Calculated properties

When the reaction O-H* + Mn(EtCp)2 → O-Mn(EtCp)* + EtCpH (first ligand exchange) on hydroxyl-terminated α-Al2O3(0001), 15.3 bridging OH per nm² (1.37 nm² surface cell) is calculated with ωB97M-V//r2SCAN+rVV10 (remark: r2SCAN+rVV10 missed its lab check on barriers; crowded by its periodic images; the gas's spin state is unsure), the relative energy of the transition state (zero = separated reactants) is -0.32 eV. We ran rev-vdW-DF2//r2SCAN+rVV10 on the etch step (*O)2SiCl2 + HCl(g) + H2O(g) → (*O)SiCl3 + *OH + H2O(g) (HCl breaking the Si-O back bond, with H2O as the proton's relay) on α-quartz SiO2(0001) with 9.7 geminal silanols per nm² (1.44 nm² cell) (remark: r2SCAN+rVV10 missed its lab check on barriers; a lower path may exist) and found that its transition state energy ETS referenced to the free reactants is 1.16 eV and its Ea,rev (from adsorbed products) is 1.17 eV.